Zn substituting for Al (site 1 of 2) in HfZrPd2Cu2Al2 (P-4m2) (1 in 8) was studied in HSE06 (remark: doubtful: it includes the strain energy of another functional's geometry), where its substitution energy E$_{sub}$ equals 0.86 eV.

Within r²SCAN+SOC, the Nb$_3$Ti (110) surface (Fm$\bar{3}$m) (9.2 Å thin film) is found to have a mean density of states in a window of roughly ±0.2 eV centred on E$_F$ of 1.516 states/eV per atom.

An isolated sheet of SnB$_2$O$_3$F$_2$ (P31m) (1-layer slab) was studied in optB86b-vdW, where its computed minimum direct energy gap equals 4.128 eV.

Within TM, GaZr$_2$ (P6$_3$/mmc) is found to have a mean density of states in a window of roughly ±0.4 eV centred on E$_F$ of 0.944 states/eV per atom.

A (100)-oriented slab of Al$_2$Zn$_2$Ca (roughly 8 Å in thickness, outermost Al sites occupied by Ga) was studied in SOGGA, where its work function equals 3.81 eV.

the Al$_3$RuTi$_2$ (10$\bar{1}$0) surface (P6$_3$/mmc) (13.2 Å thin film) was studied in r²SCAN, where its mean density of states in a window of roughly ±0.2 eV centred on E$_F$ equals 0.971 states/eV per atom.

Within HSEsol, the (100) surface of BeCd3Te4 (I-42m) (6.3 Å film) is found to have a computed E$_g$ of 1.17 eV.

Within HSE06, the (010) surface of ScMoB2 (Amm2) (6.5 Å film) (remark: doubtful: it includes the strain energy of another functional's geometry) is found to have a γ$_{surf}$ of 3.40 J/m².

Neutral titanium on the hafnium site (site 2 of 2) in TiHf$_3$C$_4$ (Pmmm) (32-atom supercell, referenced to the pure elements) was studied in PBEsol, where its defect formation energy equals 0.43 eV.

Within PBEsol, Y substituting for Np in NpCuPO (P4/nmm) (1 in 8) is found to have a substitution energy E$_{sub}$ of -1.45 eV.

Within r²SCAN, a neutral potassium vacancy defect (12-fold site) in Tl$_{13}$Na$_3$K$_8$ (R$\bar{3}$m) (24-atom host supercell) is found to have an average nearest-neighbor outward relaxation at the defect site of -0.105 angstrom and a maximum host-atom displacement of 0.232 angstrom.

Within r²SCAN+D3(BJ)-ATM, neutral zirconium on the hafnium site in TaZrHf$_2$S$_8$ (C2/m) (36-atom host supercell) is found to have a mean density of states in a window of roughly ±0.4 eV centred on E$_F$ of 0.305 states/eV per atom.

Within r²SCAN, a selenium substitutional on oxygen (site 8 of 8) in W$_4$Zn$_3$MgO$_{16}$ (P2) (1 out of 32) is found to have a computed largest gap near E$_F$ of 1.901 eV and a computed highest occupied to lowest unoccupied eigenvalue gap of 1.901 eV.

Within PBEsol, a chromium substitutional on niobium (site 2 of 2) in α-diniobium carbide (Pnma) (1 out of 16) is found to have a mean density of states in a window of roughly ±0.4 eV centred on E$_F$ of 0.474 states/eV per atom.

Within r²SCAN, Ga$_2$Cu$_2$ZrY (P$\bar{6}$m2) is found to have an a-axis lattice constant of 4.250 angstrom, a c of 6.861 angstrom, a density of 6.912 g/cm3, a ⟨d$_{NN}$⟩ of 2.625 angstrom and a shortest interatomic distance d$_{min}$ of 2.458 angstrom.

Ag$_8$Sc$_2$CaSr$_3$Ge$_6$ (Fmm2) was studied in PET-MAD-S 1.6 (machine-learned potential), where its mean atomic volume equals 22.1 Å³/atom.